First-principles data

At the GW (G0W0 from HSE06) level, Bi2Si3O9 in P6_3/m, No. 176 (at 2 GPa) shows a theoretical band gap of 5.99 eV.

At the DFT-HSE06 level, CaWS4 in I4_1/a, No. 88 shows a theoretical band gap of 1.67 eV.

At the HSE06+D3 level, SiClF3 in Cmc2_1, No. 36 (at 4 GPa) shows a theoretical band gap of 8.19 eV.

At the CAM-B3LYP level, C6HCl2N3O6 in C2, No. 5 (at 1.5 GPa) shows a theoretical band gap of 6.52 eV.

According to DFT-HSE06, YCdAsO in P4/nmm, No. 129 has a theoretical band gap of 1.54 eV.

At the PBEsol+SOC level, MoPt3Cu2 in P4/mmm, No. 123 (+0.5% biaxial strain in the (001) plane) shows a theoretical band gap of 0.00 eV.

At the DFT-HSE06 level, Au2InBS4 in I-4, No. 82 (on the lattice of Ag2InBS4) shows a theoretical band gap of 1.04 eV.

At the HSE06+D3 level, O2BrF in Cc, No. 9 shows a theoretical band gap of 4.57 eV.

According to DFT-HSE06, Na2BrI in R-3m, No. 166 (P2/m order with 50% unlike pairs) has a theoretical band gap of 4.35 eV.

At the DFT-HSE06 level, Mg8Pt4Pd2ZnCu in P2/m, No. 10 shows a theoretical band gap of 0.00 eV.

According to DD-r²SCANH, SrSnHf2O6 in R3, No. 146 has a theoretical band gap of 4.98 eV.

According to DFT-HSE06, Mg2LiAlSe4 in I-42m, No. 121 has a theoretical band gap of 3.87 eV.

At the DD-r²SCANH level, Sr3B2O6 in R-3c shows a theoretical band gap of 7.92 eV.

At the DFT-PBEsol level, CuAu-ordered InGaP2 shows a theoretical band gap of 0.91 eV. Measurements on InGaP2 (phase not stated) find a band gap of 1.83 eV (p-type layer in tandem cell).

At the DFT-r2SCAN level, AuPbSeF in P4/nmm, No. 129 (on the lattice of AgPbSeF) shows a theoretical band gap of 0.79 eV.

According to GW (G0W0 from r²SCAN), MgAl2O4 in Cmcm, No. 63 has a theoretical band gap of 8.22 eV.

At the HISS level, Sr5Ag in P4/mmm (-1% biaxial strain in the (100) plane) shows a theoretical band gap of 0.00 eV.

At the M06-2X level, B4SbAsP2 in Pm (+1.5% shear strain between [010] and [001]) shows a theoretical band gap of 3.14 eV.

According to DFT-PBEsol, Ti4Ag3Au5 in Imm2, No. 44 has a theoretical band gap of 0.00 eV.

According to HISS, NbIr2 in Cmcm, No. 63 has a theoretical band gap of 0.00 eV.

According to DFT-PBEsol, Pb3MgS4 in P4/mmm (+3% biaxial strain in the (001) plane) has a theoretical band gap of 0.28 eV.

At the SG4 level, Sc5Cu4Al in P4/mmm, No. 123 (+4.5% uniaxial strain along [100], other dimensions held) shows a theoretical band gap of 0.00 eV.

At the PBEsol+DMFT level, VSCl in C2/m shows a theoretical band gap of 0.00 eV.

According to AM05, VWRu2Ni4Si10 in C2, No. 5 has a theoretical band gap of 0.00 eV.